compound	space group	case	experiment	method	remark	surface energy [J m-2]
indium (10-10)	P63/m	10.1 Å thick layer	In (I4/mmm): mean surface energy 0.63 J/m² (generally measured just below the melting point)	BLYP	doubtful: it includes the strain energy of another functional's geometry	0.1
Ca5Pd4Au (1 0 1)	P4/mmm	13.7 Å thick layer	-	GGA-PBEsol	-	1.2
Y2NiN2 (1 1 0)	I4/mmm	9.7 Å thick layer	-	HSE	doubtful: it includes the strain energy of another functional's geometry	1.1
IrCo7 (11-20)	R-3m	3.8 Å thick layer	-	r²SCAN	doubtful: the cell isn't fully relaxed	2.6
Y2ZnSn	P21/m	(010) surface, 8.4 Å film	-	HSE	doubtful: it includes the strain energy of another functional's geometry	1.1
B20 manganese monosilicide (0 0 1)	-	4.5 Å thick layer	-	GGA-PBEsol	-	2.4
Ta3W4Cr (1 1 0)	P4/mmm	11.1 Å thick layer	-	PET-OMat-S (machine-learned potential)	-	2.8
cesium dibromoiodide (11-20)	R-3m	9.6 Å thick layer	-	WC	doubtful: it includes the strain energy of another functional's geometry	0.1
Au2Cu2SnBi (1 0 0)	I4mm	4.2 Å thick layer	-	r²SCAN	-	0.7
Rb2PdBr4Cl2 (1 0 1)	I4/mmm	17.6 Å thick layer	-	r²SCAN	-	0.1
MgSnF6	R-3	(11-20) surface, 13.3 Å film	-	OFR2	doubtful: it includes the strain energy of another functional's geometry	0.7
RbAu2AsS4 (0 0 1)	I222	8.6 Å thick layer	-	HSE	-	0.1
LaNiCuSi2 (1 0 0)	I-4m2	4.1 Å thick layer	-	r²SCAN	-	1.5
CaRh2GeP (1 0 0)	I4mm	4.0 Å thick layer	-	HSE	doubtful: it includes the strain energy of another functional's geometry	1.4
Au2AgZn4 (0001)	R-3m	6.9 Å thick layer	-	r2SCAN+SOC	-	1.0
InGa2Sn (1 0 0)	P4/nmm	9.8 Å thick layer	-	HSE	doubtful: it includes the strain energy of another functional's geometry	0.4
BaScAuTe3 (0 0 1)	P21/m	9.6 Å thick layer	-	PET-OMAD-S (machine-learned potential)	-	0.3
MgSc2Au2 (1 0 0)	P4/mbm	15.3 Å thick layer	-	HSE	doubtful: it includes the strain energy of another functional's geometry	1.5
Mn3Ga4 (10-11)	R-3m	7.1 Å thick layer	-	r2SCAN+rVV10	doubtful: it includes the strain energy of another functional's geometry	1.3
Ba4SbTe2Br (1 0 0)	I4/mmm	6.9 Å thick layer	-	rev-vdW-DF2	doubtful: it includes the strain energy of another functional's geometry	0.4
Ba6Mg5Ag (0 1 0)	Cmmm	9.0 Å thick layer	-	GGA-PBEsol	-	0.5
V2WSi2 (1 0 0)	P4/mbm	16.1 Å thick layer	-	r2SCAN+SOC	doubtful: it includes the strain energy of another functional's geometry	2.5
Nb4W5 (1 0 0)	I4/mmm	14.4 Å thick layer	-	PET-OMat-S (machine-learned potential)	-	3.4
Mg8Pt2Bi3 (1 1 0)	Cmmm	15.3 Å thick layer	-	BLYP	doubtful: it includes the strain energy of another functional's geometry	0.5
LiCaSb (0 0 1)	Pnma	12.3 Å thick layer	-	PET-MAD-S 1.6 (machine-learned potential)	-	0.8
Mg2RuIn (0001)	P63/mmc	4.2 Å thick layer	-	rMS-RPBEl	-	1.0
Fr2WOCl5 (1 0 0)	I4mm	7.1 Å thick layer	-	HSE	doubtful: it includes the strain energy of another functional's geometry	0.1
PdCuZnAl	F-43m	(110) surface, 6.3 Å film	-	PET-OMat-S (machine-learned potential)	-	1.1
Ca5Pd4Ag (1 0 1)	P4/mmm	13.7 Å thick layer	-	HSE	doubtful: it includes the strain energy of another functional's geometry	1.1
Pb3CdS2Se2 (11-20)	R-3m	10.4 Å thick layer	-	GGA-PBEsol	-	0.4
Sr2AuIn3 (0 1 0)	Cm	4.9 Å thick layer	-	r²SCAN	-	0.7
CsRb4Br5 (1 1 0)	I4/mmm	6.9 Å thick layer	-	HSE	-	0.1